Computed values

When the gas-phase dissociative ionization e⁻ + AlMe(OMe) → AlMe⁺ + OCH3 + 2 e⁻ is calculated with PBE0-D3(BJ)//ωB97X-D3(BJ) (remark: not checked against measurements), the thermochemical threshold energy at 0 K is 10.96 eV. We ran PBE0-D3(BJ)//ωB97X-D3(BJ) on the gas-phase dissociative electron attachment e⁻ + Y(EtCp)3 → Y(EtCp)2 + EtCp⁻ (remark: not checked against measurements) and found that its thermochemical threshold energy at 0 K is 2.29 eV. When the gas-phase dissociative electron attachment e⁻ + B(tBu)Cl2 → BCl2 + tBu⁻ is calculated with B2GP-PLYP-D3(BJ)//ωB97X-D3(BJ) (remark: not checked against measurements), the thermochemical threshold energy at 0 K is 4.21 eV. We ran PBE0-D3(BJ)//ωB97X-D3(BJ) on the formation of the Ir(CO)₃⁺/F⁻ ion pair in electron collisions with free IrF(CO)₃ molecules (remark: not checked against measurements) and found that its thermochemical threshold energy at 0 K is 9.08 eV. We ran CCSD(T)//ωB97X-D3(BJ) on the gas-phase dissociative ionization e⁻ + AlH2(SiMe3) → AlH2 + SiMe3⁺ + 2 e⁻ (remark: not checked against measurements) and found that its thermochemical threshold energy at 0 K is 9.21 eV. When the gas-phase EI fragmentation pathway TiCl₄(CO) + e⁻ → TiCl₃(CO) + Cl⁺ + 2e⁻ is calculated with B2GP-PLYP-D3(BJ)//ωB97X-D3(BJ) (remark: not checked against measurements), the thermochemical threshold energy at 0 K is 16.43 eV. We ran ωB97M-V//ωB97X-D3(BJ) on the gas-phase dissociative ionization e⁻ + SiHClI2 → SiHI2⁺ + Cl + 2 e⁻ (remark: not checked against measurements) and found that its thermochemical threshold energy at 0 K is 11.87 eV. When the gas-phase ion-pair formation e⁻ + MoCp(CO) → Mo(CO)⁺ + Cp⁻ + e⁻ is calculated with r²SCAN-D4//ωB97X-D3(BJ) (remark: not checked against measurements; a ground state's spin is unsure), the thermochemical threshold energy at 0 K is 8.79 eV. When the gas-phase dissociative ionization e⁻ + GeH2Me2 → GeHMe2 + H⁺ + 2 e⁻ is calculated with PBE0-D3(BJ)//ωB97X-D3(BJ) (remark: not checked against measurements), the thermochemical threshold energy at 0 K is 17.12 eV. We ran CCSD(T)//ωB97X-D3(BJ) on the gas-phase dissociative ionization e⁻ + WBr5 → WBr4 + Br⁺ + 2 e⁻ (remark: not checked against measurements) and found that its thermochemical threshold energy at 0 K is 13.67 eV. When the gas-phase dissociative electron attachment e⁻ + PtCl2 → PtCl⁻ + Cl is calculated with ωB97M-V//ωB97X-D3(BJ) (remark: not checked against measurements), the thermochemical threshold energy at 0 K is 1.31 eV. When the gas-phase EI fragmentation pathway SiF₂BrI + e⁻ → SiF₂Br + I⁺ + 2e⁻ is calculated with B2GP-PLYP-D3(BJ)//ωB97X-D3(BJ) (remark: not checked against measurements), the thermochemical threshold energy at 0 K is 13.48 eV. We ran ωB97M-V//ωB97X-D3(BJ) on the F-loss channel forming (CF₃)₂CFC(O)CF₂⁻ in DEA to gaseous C₅F₁₀O (parent molecule: perfluoro(3-methyl-2-butanone)) (remark: not checked against measurements) and found that its thermochemical threshold energy at 0 K is 2.19 eV. When the CF₃⁻ + Se(CF₃) fragmentation channel in DEA to gaseous Se(CF₃)₂ is calculated with r²SCAN-D4//ωB97X-D3(BJ) (remark: not checked against measurements), the thermochemical threshold energy at 0 K is 1.07 eV. When the gas-phase dissociative ionization e⁻ + GaH2(AsH3) → GaH2⁺ + AsH3 + 2 e⁻ is calculated with PBE0-D3(BJ)//ωB97X-D3(BJ) (remark: not checked against measurements), the thermochemical threshold energy at 0 K is 7.46 eV. When the gas-phase EI fragmentation pathway SiBrI + e⁻ → SiI + Br⁺ + 2e⁻ is calculated with PBE0-D3(BJ)//ωB97X-D3(BJ) (remark: not checked against measurements), the thermochemical threshold energy at 0 K is 15.36 eV.